Ru(cyclo[C(CH(CH3)2)CHCHC(CH2)CHCH]) adsorbed on Ru(0001)
functional: rev-vdW-DF2
minimum Ru-Ru bond length between adsorbate and surface: 2.36 Å
shortest C–Ru bond length between adsorbate and surface: 2.15 Å
internal Ru-C bond length of the adsorbate: 2.10 Å
maximum C-C bond length within the adsorbate: 1.54 Å